Q: What does DFT-r2SCAN give for the metal with the most spin at an O vacancy (charge +1) in a-InGaZnO (In:Ga:Zn = 3:2:1) (remark: not checked against measurements; a learned potential made the glass; this method's Ga and In couplings were 30 to 70% too small in two measured radicals; the isotropic part lacks core polarization; such forms are almost never the stable ones; some sites may ionize in a larger cell)?
A: The isotropic ⁶⁹Ga hyperfine coupling (mean over 9 sites where that is Ga) is 1677 MHz, the isotropic ⁶⁹Ga hyperfine coupling (lowest of 9 sites where that is Ga) is 743 MHz, the isotropic ⁶⁹Ga hyperfine coupling (highest of 9 sites where that is Ga) is 3140 MHz and the scatter (1σ) of the isotropic ⁶⁹Ga hyperfine coupling (over 9 sites where that is Ga) is 779 MHz.

Q: What does LAK on r2SCAN geometries give for a Ga atom (neighbours O at 1.78, 1.79 and 1.94 Å; nearest metal Ga at 2.70 Å; 1.83 Å from the defect) with the most spin in its sphere at an O vacancy holding one H (charge 0; as H on metal; the missing O was bonded to 3 Ga; nearest metals Ga at 1.1 Å, Ga at 1.8 Å, Ga at 3.0 Å, Ga at 3.5 Å and Ga at 3.7 Å) in amorphous Ga2O3 (remark: not checked against measurements; a learned potential made the glass; the isotropic part lacks core polarization; this form is never the stable one in HSE06)?
A: The isotropic hyperfine coupling a_iso of gallium-69 is 1002 MHz, the principal ⁶⁹Ga hyperfine coupling constant of smallest magnitude is 935 MHz, the intermediate-magnitude principal value of the ⁶⁹Ga hyperfine tensor is 943 MHz and the ⁶⁹Ga hyperfine tensor eigenvalue of greatest magnitude is 1128 MHz.

Task: estimate the DFT-r2SCAN result for a Ga atom (neighbours O at 1.81, 1.83 and 1.88 Å; nearest metal Zn at 2.96 Å; 2.09 Å from the defect) with the most spin in its sphere at interstitial H (charge 0; as a hydroxyl; nearest metals Ga at 2.1 Å, Ga at 2.4 Å, Zn at 2.4 Å, Ga at 2.6 Å and Ga at 3.3 Å) in amorphous In-Ga-Zn oxide (In:Ga:Zn = 1:4:1) (remark: not checked against measurements; a learned potential made the glass; it may ionize in a larger cell; this method's Ga and In couplings were 30 to 70% too small in two measured radicals; the isotropic part lacks core polarization; this form is never the stable one in HSE06).
Answer: isotropic hyperfine coupling a_iso of gallium-69 2059 MHz, principal ⁶⁹Ga hyperfine coupling constant of smallest magnitude 1983 MHz, intermediate-magnitude principal value of the ⁶⁹Ga hyperfine tensor 1987 MHz and ⁶⁹Ga hyperfine tensor eigenvalue of greatest magnitude 2207 MHz

Q: What does HSE06 on r2SCAN geometries give for a Ga atom (neighbours O at 1.86, 1.86, 1.89 and 1.98 Å; nearest metal Ga at 2.98 Å; 2.1 Å from the defect) at an O vacancy (charge +1; the missing O was bonded to 1 In and 2 Ga; nearest metals In at 2.1 Å, Ga at 2.1 Å, Ga at 2.8 Å, Ga at 3.2 Å and Ga at 3.3 Å) in a-InGaZnO (In:Ga:Zn = 1:3:2) (remark: not checked against measurements; a learned potential made the glass; it may ionize in a larger cell; this method's Ga and In couplings were 30 to 70% too small in two measured radicals; the isotropic part lacks core polarization; this form is never the stable one in HSE06)?
A: The isotropic hyperfine coupling a_iso of gallium-69 is 203 MHz, the principal ⁶⁹Ga hyperfine coupling constant of smallest magnitude is 194 MHz, the intermediate-magnitude principal value of the ⁶⁹Ga hyperfine tensor is 194 MHz and the ⁶⁹Ga hyperfine tensor eigenvalue of greatest magnitude is 222 MHz.

Q: What does LAK on r2SCAN geometries give for a Ga atom (neighbours O at 1.81, 1.87 and 1.89 Å; nearest metal Zn at 3.01 Å; 1.7 Å from the defect) with the most spin in its sphere at an O vacancy (charge +1; the missing O was bonded to 2 Ga and 1 Zn; nearest metals Ga at 1.7 Å, Ga at 1.8 Å, Zn at 3.3 Å, Ga at 3.9 Å and In at 3.9 Å) in amorphous InGaZnO4 of low density (5.24 g/cm³) (remark: not checked against measurements; a learned potential made the glass; the isotropic part lacks core polarization; this form is never the stable one in HSE06)?
A: The isotropic hyperfine coupling a_iso of gallium-69 is 1815 MHz, the principal ⁶⁹Ga hyperfine coupling constant of smallest magnitude is 1748 MHz, the intermediate-magnitude principal value of the ⁶⁹Ga hyperfine tensor is 1748 MHz and the ⁶⁹Ga hyperfine tensor eigenvalue of greatest magnitude is 1948 MHz.

Task: estimate the HSE06 on r2SCAN geometries result for a Ga atom (neighbours O at 1.80, 1.82 and 1.86 Å; nearest metal Zn at 2.91 Å; 1.6 Å from the defect) with the most spin in its sphere at an O vacancy (charge +1; the missing O was bonded to 1 In, 1 Ga and 2 Zn; nearest metals Ga at 1.6 Å, In at 2.1 Å, Zn at 2.2 Å, Zn at 2.9 Å and Zn at 2.9 Å) in a-InGaZnO (In:Ga:Zn = 5:1:6) (remark: not checked against measurements; a learned potential made the glass; it may ionize in a larger cell; this method's Ga and In couplings were 30 to 70% too small in two measured radicals; the isotropic part lacks core polarization; this form is never the stable one in HSE06).
Answer: isotropic hyperfine coupling a_iso of gallium-69 751 MHz, principal ⁶⁹Ga hyperfine coupling constant of smallest magnitude 698 MHz, intermediate-magnitude principal value of the ⁶⁹Ga hyperfine tensor 699 MHz and ⁶⁹Ga hyperfine tensor eigenvalue of greatest magnitude 856 MHz

Task: estimate the HSE06 on r2SCAN geometries result for a Ga atom (neighbours O at 1.87, 1.89, 1.92, 1.95 and 1.97 Å; nearest metal Ga at 2.82 Å; 4.1 Å from the defect) at an O vacancy (charge +1; the missing O was bonded to 3 Ga; nearest metals Ga at 2.0 Å, Ga at 2.4 Å, Ga at 2.5 Å, Ga at 3.1 Å and Zn at 3.5 Å) in amorphous oxide of Ga and Zn in the atomic ratio 5:1 (remark: not checked against measurements; a learned potential made the glass; this method's Ga and In couplings were 30 to 70% too small in two measured radicals; the isotropic part lacks core polarization; this form is never the stable one in HSE06).
Answer: isotropic hyperfine coupling a_iso of gallium-69 38.8 MHz, principal ⁶⁹Ga hyperfine coupling constant of smallest magnitude 37.2 MHz, intermediate-magnitude principal value of the ⁶⁹Ga hyperfine tensor 38.4 MHz and ⁶⁹Ga hyperfine tensor eigenvalue of greatest magnitude 40.9 MHz

Task: estimate the HSE06 on r2SCAN geometries result for a Ga atom (neighbours O at 1.83, 1.83 and 1.85 Å; nearest metal Zn at 2.88 Å; 1.82 Å from the defect) with the most spin in its sphere at an O vacancy (charge +1; the missing O was bonded to 1 In and 2 Ga; nearest metals Ga at 1.8 Å, Ga at 1.8 Å, In at 2.3 Å, Zn at 3.1 Å and Ga at 3.4 Å) in amorphous In-Ga-Zn oxide (In:Ga:Zn = 1:1:2) (remark: not checked against measurements; a learned potential made the glass; this method's Ga and In couplings were 30 to 70% too small in two measured radicals; the isotropic part lacks core polarization; this form is never the stable one in HSE06).
Answer: isotropic hyperfine coupling a_iso of gallium-69 858 MHz, principal ⁶⁹Ga hyperfine coupling constant of smallest magnitude 807 MHz, intermediate-magnitude principal value of the ⁶⁹Ga hyperfine tensor 810 MHz and ⁶⁹Ga hyperfine tensor eigenvalue of greatest magnitude 957 MHz

Task: estimate the LAK on r2SCAN geometries result for a Ga atom (neighbours O at 1.84, 1.86 and 1.88 Å; nearest metal Zn at 2.62 Å; 2.4 Å from the defect) with the most spin in its sphere at an O vacancy holding one H (charge 0; as H on metal; the missing O was bonded to 2 Ga and 1 Zn; nearest metals Zn at 1.8 Å, Ga at 1.8 Å, Ga at 2.4 Å, Ga at 3.0 Å and Ga at 3.3 Å) in amorphous oxide of Ga and Zn in the atomic ratio 2:1 (remark: not checked against measurements; a learned potential made the glass; the isotropic part lacks core polarization; this form is never the stable one in HSE06).
Answer: isotropic hyperfine coupling a_iso of gallium-69 1760 MHz, principal ⁶⁹Ga hyperfine coupling constant of smallest magnitude 1689 MHz, intermediate-magnitude principal value of the ⁶⁹Ga hyperfine tensor 1691 MHz and ⁶⁹Ga hyperfine tensor eigenvalue of greatest magnitude 1901 MHz

Q: What does DFT-r2SCAN give for a Ga atom (neighbours O at 1.81, 1.85, 1.90 and 2.00 Å; nearest metal Ga at 2.98 Å; 2.03 Å from the defect) at an O vacancy (charge +1; the missing O was bonded to 1 In and 2 Ga; nearest metals Ga at 1.8 Å, Ga at 2.0 Å, In at 2.1 Å, Ga at 3.6 Å and Ga at 3.6 Å) in amorphous oxide of In and Ga in the atomic ratio 1:5 (remark: not checked against measurements; a learned potential made the glass; this method's Ga and In couplings were 30 to 70% too small in two measured radicals; the isotropic part lacks core polarization; this form is never the stable one in HSE06)?
A: The isotropic hyperfine coupling a_iso of gallium-69 is 66.7 MHz, the principal ⁶⁹Ga hyperfine coupling constant of smallest magnitude is 59.0 MHz, the intermediate-magnitude principal value of the ⁶⁹Ga hyperfine tensor is 60.6 MHz and the ⁶⁹Ga hyperfine tensor eigenvalue of greatest magnitude is 80.7 MHz.

Task: estimate the DFT-r2SCAN result for a Ga atom (neighbours O at 1.80, 1.87 and 1.88 Å; H at 1.67 Å; nearest metal Zn at 3.04 Å; 1.67 Å from the defect) at an O vacancy holding one H (charge 0; as H on metal; the missing O was bonded to 3 In and 1 Ga; nearest metals In at 2.0 Å, Ga at 2.1 Å, In at 2.2 Å, In at 2.3 Å and Zn at 3.2 Å) in a-InGaZnO (In:Ga:Zn = 3:1:2) (remark: not checked against measurements; a learned potential made the glass; it may ionize in a larger cell; this method's Ga and In couplings were 30 to 70% too small in two measured radicals; the isotropic part lacks core polarization; this form is never the stable one in HSE06).
Answer: isotropic hyperfine coupling a_iso of gallium-69 197 MHz, principal ⁶⁹Ga hyperfine coupling constant of smallest magnitude 180 MHz, intermediate-magnitude principal value of the ⁶⁹Ga hyperfine tensor 181 MHz and ⁶⁹Ga hyperfine tensor eigenvalue of greatest magnitude 229 MHz

Q: What does HSE06 on r2SCAN geometries give for a Ga atom (neighbours O at 1.81, 1.84, 1.85 and 1.86 Å; nearest metal Ga at 3.05 Å; 4.64 Å from the defect) at an O vacancy (charge +1; the missing O was bonded to 2 Ga and 1 Zn; nearest metals Zn at 1.5 Å, Ga at 1.8 Å, Ga at 3.0 Å, Ga at 3.1 Å and Ga at 3.3 Å) in amorphous Ga-Zn oxide (Ga:Zn = 1:1) (remark: not checked against measurements; a learned potential made the glass; this method's Ga and In couplings were 30 to 70% too small in two measured radicals; the isotropic part lacks core polarization; this form is never the stable one in HSE06)?
A: The isotropic hyperfine coupling a_iso of gallium-69 is 22.9 MHz, the principal ⁶⁹Ga hyperfine coupling constant of smallest magnitude is 21.5 MHz, the intermediate-magnitude principal value of the ⁶⁹Ga hyperfine tensor is 21.8 MHz and the ⁶⁹Ga hyperfine tensor eigenvalue of greatest magnitude is 25.5 MHz.

Task: estimate the DFT-r2SCAN result for a Ga atom (neighbours O at 1.85, 1.86, 1.86 and 1.90 Å; nearest metal In at 2.82 Å; 2.33 Å from the defect) at interstitial H (charge 0; as H on metal; nearest metals In at 2.3 Å, Ga at 2.3 Å, In at 2.4 Å, Ga at 2.4 Å and Ga at 2.9 Å) in a-InGaZnO (In:Ga:Zn = 2:2:1) (remark: a learned potential made the glass; this method's Ga and In couplings were 30 to 70% too small in two measured radicals; the isotropic part lacks core polarization; this form is never the stable one in HSE06).
Answer: isotropic hyperfine coupling a_iso of gallium-69 -66.9 MHz, principal ⁶⁹Ga hyperfine coupling constant of smallest magnitude -65.0 MHz, intermediate-magnitude principal value of the ⁶⁹Ga hyperfine tensor -67.4 MHz and ⁶⁹Ga hyperfine tensor eigenvalue of greatest magnitude -68.3 MHz

Task: estimate the DFT-r2SCAN result for a Ga atom (neighbours O at 1.82, 1.83, 1.87 and 1.87 Å; nearest metal Ga at 2.95 Å; 2.91 Å from the defect) at interstitial H (charge 0; as H on metal; nearest metals Zn at 1.8 Å, Zn at 1.8 Å, Ga at 2.9 Å, Ga at 2.9 Å and Zn at 3.2 Å) in a-InGaZnO (In:Ga:Zn = 1:3:6) (remark: a learned potential made the glass; the structure isn't a minimum in HSE06; this method's Ga and In couplings were 30 to 70% too small in two measured radicals; the isotropic part lacks core polarization; this form is never the stable one in HSE06).
Answer: isotropic hyperfine coupling a_iso of gallium-69 -19.8 MHz, principal ⁶⁹Ga hyperfine coupling constant of smallest magnitude -19.5 MHz, intermediate-magnitude principal value of the ⁶⁹Ga hyperfine tensor -19.6 MHz and ⁶⁹Ga hyperfine tensor eigenvalue of greatest magnitude -20.2 MHz

Q: What does HSE06 on r2SCAN geometries give for a Ga atom (neighbours O at 1.82, 1.86 and 1.96 Å; nearest metal In at 2.84 Å; 2.68 Å from the defect) with the most spin in its sphere at an O vacancy holding one H (charge 0; as H on metal; the missing O was bonded to 2 In and 1 Ga; nearest metals In at 1.9 Å, In at 2.0 Å, Ga at 2.7 Å, In at 3.4 Å and In at 3.6 Å) in amorphous oxide of In and Ga in the atomic ratio 2:1 (remark: not checked against measurements; a learned potential made the glass; it may ionize in a larger cell; this method's Ga and In couplings were 30 to 70% too small in two measured radicals; the isotropic part lacks core polarization; this form is never the stable one in HSE06)?
A: The isotropic hyperfine coupling a_iso of gallium-69 is 2235 MHz, the principal ⁶⁹Ga hyperfine coupling constant of smallest magnitude is 2156 MHz, the intermediate-magnitude principal value of the ⁶⁹Ga hyperfine tensor is 2157 MHz and the ⁶⁹Ga hyperfine tensor eigenvalue of greatest magnitude is 2393 MHz.

Task: estimate the DFT-r2SCAN result for a Ga atom (neighbours O at 1.85, 1.86, 1.87 and 1.87 Å; nearest metal Ga at 3.03 Å; 3.97 Å from the defect) at an O vacancy (charge +1; the missing O was bonded to 4 Ga; nearest metals Ga at 1.9 Å, Ga at 2.3 Å, Ga at 2.3 Å, Ga at 2.4 Å and Ga at 3.2 Å) in amorphous oxide of In and Ga in the atomic ratio 1:2 (remark: not checked against measurements; a learned potential made the glass; this method's Ga and In couplings were 30 to 70% too small in two measured radicals; the isotropic part lacks core polarization; this form is never the stable one in HSE06).
Answer: isotropic hyperfine coupling a_iso of gallium-69 41.5 MHz, principal ⁶⁹Ga hyperfine coupling constant of smallest magnitude 38.9 MHz, intermediate-magnitude principal value of the ⁶⁹Ga hyperfine tensor 39.6 MHz and ⁶⁹Ga hyperfine tensor eigenvalue of greatest magnitude 45.9 MHz

Task: estimate the DFT-r2SCAN result for a Ga atom (neighbours O at 1.83, 1.91 and 1.93 Å; nearest metal Ga at 3.02 Å; 2.03 Å from the defect) with the most spin in its sphere at an O vacancy holding one H (charge 0; as H on metal; the missing O was bonded to 1 Ga and 3 Zn; nearest metals Ga at 2.0 Å, Zn at 2.0 Å, Zn at 2.3 Å, Zn at 2.6 Å and Ga at 3.5 Å) in amorphous oxide of Ga and Zn in the atomic ratio 1:2 (remark: not checked against measurements; a learned potential made the glass; this method's Ga and In couplings were 30 to 70% too small in two measured radicals; the isotropic part lacks core polarization; this form is never the stable one in HSE06).
Answer: isotropic hyperfine coupling a_iso of gallium-69 3141 MHz, principal ⁶⁹Ga hyperfine coupling constant of smallest magnitude 3070 MHz, intermediate-magnitude principal value of the ⁶⁹Ga hyperfine tensor 3071 MHz and ⁶⁹Ga hyperfine tensor eigenvalue of greatest magnitude 3281 MHz

Task: estimate the DFT-r2SCAN result for a Ga atom (neighbours O at 1.83, 1.85, 1.85 and 1.85 Å; nearest metal In at 2.99 Å; 2.72 Å from the defect) at interstitial H (charge 0; as H on metal; nearest metals Zn at 1.9 Å, Ga at 2.7 Å, Ga at 3.0 Å, Ga at 3.2 Å and Zn at 3.4 Å) in a-InGaZnO (In:Ga:Zn = 1:2:1) (remark: a learned potential made the glass; the structure isn't a minimum in HSE06; this method's Ga and In couplings were 30 to 70% too small in two measured radicals; the isotropic part lacks core polarization; this form is never the stable one in HSE06).
Answer: isotropic hyperfine coupling a_iso of gallium-69 -19.5 MHz, principal ⁶⁹Ga hyperfine coupling constant of smallest magnitude -17.5 MHz, intermediate-magnitude principal value of the ⁶⁹Ga hyperfine tensor -20.0 MHz and ⁶⁹Ga hyperfine tensor eigenvalue of greatest magnitude -20.8 MHz